Calculated properties

Task: estimate the CHGNet 0.3.0 (machine-learned potential) result for ordered Sn0.875Ge0.125 in P-43m.
Answer: volume 35.2 Å³/atom

Q: What does PET-OMAD-S (machine-learned potential) give for ordered SrHf0.5Zr0.5N2 in C2/m?
A: The volume is 14.1 Å³/atom.

Task: estimate the PET-OMat-S+D3(BJ) (machine-learned potential) result for Sb6STe8 in C2/m.
Answer: volume 30.8 Å³/atom

Task: estimate the GGA-PBEsol result for Mn2CdSi in P4/mmm.
Answer: volume 13.4 Å³/atom